DFT results

Calculations on tetragonal Ag1 Hf1 Nb1 (I4mm, #107) (lattice fixed to that of HfZrAg) with GGA-PBEsol yield an average nearest-neighbour interatomic distance of 2.975 Å and an average nearest-neighbor distance at the 12-coordinate Nb site of 3.058 Å.

With optB88-vdW, we obtain for orthorhombic S1 Se1 Si1 (Ima2, #46) a volume per atom of 26.6 Å3/atom.

With PET-OMat-S (machine-learned potential), we obtain for WRhNi2 (P4/mmm) a frequency of the lowest Γ-point optical mode (negative values denote imaginary frequencies) of 102.2 cm^-1.

With HISS, we obtain for monoclinic Au2 Ba3 P4 (C2/m, #12) a volume per atom of 24.7 Å3/atom.

With HSE, we obtain for Ba3Be3As2PH3 (R3) (+2.4% biaxial strain in the (10-10) plane, other dimensions held) an average nearest-neighbour interatomic distance of 1.955 Å, a smallest first-neighbour distance of hydrogen of 1.464 Å and a distance from H to its farthest first-shell neighbor of 1.464 Å.

With HSE, we obtain for NbWCu2Al4 (C2) a mean density of states in a window of roughly ±0.4 eV centred on EF of 0.425 states/eV per atom.

With LDA, we obtain for monoclinic C8H18N2Te4 (C2/m, #12) (under biaxial strain of +1.5% in the (100) plane) an electron band mass of 1.24 m_e.

With PET-OMAD-S (machine-learned potential), we obtain for monoclinic ordered Hg0.5Zn0.5Se (Pm, #6) a volume per atom of 25.4 Å3/atom.

Calculations on monoclinic Ga2 Mg1 S2 Se2 (C2, #5) with mTASK yield a calculated electronic band gap of 3.24 eV.

With vdW-DF-C09, we obtain for monoclinic Mn1 P1 Se4 (C2/m, #12) a calculated electronic band gap of 0.00 eV.

With rev-vdW-DF2, we obtain for hexagonal Hf1 S1 Se1 (P6_3mc, #186) a volume per atom of 23.7 Å3/atom.

Calculations on triclinic H7 N3 O2 Si2 (P-1, #2) with rVV10 (remark: doubtful) yield a directionally averaged hole effective mass (harmonic mean) of 7.465 m_e.

Calculations on CdI2-type NiO2 (P-3m1 symmetry prior to optimization) with PBEsol+DMFT yield a maximum PM-phase persistent d-shell moment of 0.033 Bohr magnetons and a maximum equal-time d-shell moment of 1.198 Bohr magnetons.

With r2SCAN+D3(BJ), we obtain for cubic C6 N4 (P-43m, #215) a VRH shear modulus G of 358.3 GPa, a VRH-averaged elastic modulus E of 794.9 GPa, an E − E(P21/c) of -275.0 meV/atom, a Poisson's ratio from the Hill-averaged bulk and shear moduli of 0.109 and a vL (polycrystal) of 15.71 km s⁻¹.

With GGA-PBEsol, we obtain for trigonal C8 Mo3 Si5 (P3m1, #156) a mean density of states in a window of roughly ±0.4 eV centred on EF of 0.358 states/eV per atom.

Calculations on WSe2 (P-6m2) with r²SCAN yield an electron band mass of 0.54 m_e.

With TPSS, we obtain for cubic Ba1 O3 Tl1 (Pm-3m, #221) a volume per atom of 16.1 Å3/atom.

With RPA@r2SCAN, we obtain for cubic perovskite PbSnO3 (Pm-3m, #221) a ΔHf of -1.59 eV per atom.

With SOGGA, we obtain for monoclinic Fe1 Si1 (P2_1/c, #14) a mean density of states in a window of roughly ±0.2 eV centred on EF of 0.889 states/eV per atom, a spin polarization near the Fermi level of -21.05 % and a maximum spin magnetic moment on a single atom of 0.800 Bohr magnetons.

With HSE, we obtain for orthorhombic Gd2 Ge1 Ni8 Pb1 (Immm, #71) (remark: doubtful: it includes the strain energy of another functional's geometry) a ΔHf of -0.31 eV per atom.

Calculations on monoclinic ordered AlTa0.5Nb0.5O4 (Cm, #8) (under biaxial strain of -1% in the (100) plane) with SevenNet-0+D3(BJ) (machine-learned potential) yield a volume per atom of 11.8 Å3/atom.

Calculations on Ta2IrNi8 (C2/m) (+0.75% biaxial strain in the (001) plane) with GGA-PBEsol yield a mean density of states in a window of roughly ±0.4 eV centred on EF of 1.024 states/eV per atom, an energy relative to the unstrained structure of 1.601 meV/atom and a mean in-plane stress (negative in compression) of 2.831 GPa.

Calculations on Zn3Hg2S4Te (Imm2) (+0.8% biaxial strain in the (001) plane) with HSE yield a calculated electronic band gap of 0.72 eV.

Calculations on hexagonal Pb3 Ti5 (P6_3/mcm, #193) with GGA-PBEsol yield a mean density of states in a window of roughly ±0.4 eV centred on EF of 1.042 states/eV per atom.

Calculations on 2H-NbS2 (under biaxial strain of +1.5% in the (0001) plane) with PBEsol+DMFT yield a maximum PM-phase persistent d-shell moment of 0.269 Bohr magnetons, a maximum equal-time d-shell moment of 1.693 Bohr magnetons and a quasiparticle mass renormalization of 1.192.

With r2SCAN-L, we obtain for In4Co (Ibam) a mean density of states in a window of roughly ±0.2 eV centred on EF of 0.468 states/eV per atom.

Calculations on orthorhombic C1 N2 O1 S2 (P2_12_12_1, #19) with rev-vdW-DF2 yield a median energy of optical transitions of 5.919 eV.

Calculations on crystalline borazine (BNH2) (at a pressure of 1 GPa) with HSE06+D3(BJ) yield a calculated Eg (direct) of 6.625 eV and a directionally averaged hole effective mass (harmonic mean) of 4.988 m_e.

With GGA-PBEsol, we obtain for SnCdZnSe3 (Imm2) a ΔHf of -0.39 eV per atom.

Calculations on Ta2NbMo3 (I4/mmm) (I4/mmm order with 67% unlike pairs) with vdW-DF3-opt2 yield a mean density of states in a window of roughly ±0.4 eV centred on EF of 0.756 states/eV per atom.

Calculations on perovskite MgGeO3 (Pnma) with MACE-MPA-0+D3(BJ) (machine-learned potential) yield a ΔHf of -2.30 eV per atom. Measurements on MgGeO3 (phase not stated) find a formation enthalpy of -1208.3 kJ/mol (298 K).

With PET-MAD-S 1.6 (machine-learned potential), we obtain for rhombohedral Cu2 Ge3 Se5 (R-3m, #166) a volume per atom of 19.4 Å3/atom.